Computed values

Ti2CN [I41/amd], F trapped at a vacancy of N, F next to 6 Ti, including the vacancy's formation, F taken from HF with release of H2, removed N referred to the pure element by PBEsol on rescaled r²SCAN geometries (remark: not checked against measurements) -> solution energy (without zero-point energy) 2.01 eV, solution energy (with zero-point energy from r2SCAN) 1.94 eV